Computed values

When the Zr-Ta-Ga compound ZrTaGa (space group P4/nmm) is calculated with DFT (LDA), the density of electronic states g(E) within roughly 0.2 eV on either side of the Fermi level is 0.784 states/eV per atom.

We ran DFT-HSE06 on the W-Ru-Al compound WRuAl<sub>2</sub> (space group Amm2) and found that its density of electronic states g(E) within roughly 0.2 eV on either side of the Fermi level is 0.546 states/eV per atom.

We ran DFT-PBEsol on the La-Cu-In compound La<sub>4</sub>CuIn<sub>3</sub> (space group Pmm2) and found that its density of electronic states g(E) within roughly 0.2 eV on either side of the Fermi level is 1.051 states/eV per atom.

When C<sub>2</sub>GeSi<sub>7</sub> (space group R3m) is calculated with DFT-HSE06, the density of electronic states g(E) within roughly 0.2 eV on either side of the Fermi level is 0.068 states/eV per atom.

When Au3GeS4 (space group I-42m) is calculated with rev-vdW-DF2, the density of electronic states g(E) within roughly 0.2 eV on either side of the Fermi level is 0.581 states/eV per atom.

We ran DFT-r2SCAN on Na<sub>5</sub>Ge<sub>2</sub> (sodium germanide) (space group R-3m) and found that its density of electronic states g(E) within roughly 0.2 eV on either side of the Fermi level is 0.260 states/eV per atom.

We ran vdW-DF-cx on Pt2InGa (space group P4/mmm) and found that its density of electronic states g(E) within roughly 0.2 eV on either side of the Fermi level is 0.397 states/eV per atom.

When the Sc-Pd-Ga compound ScPd<sub>2</sub>Ga (space group P6<sub>3</sub>/mmc) is calculated with r²SCAN+D3(BJ)-ATM, the density of electronic states g(E) within roughly 0.2 eV on either side of the Fermi level is 0.608 states/eV per atom.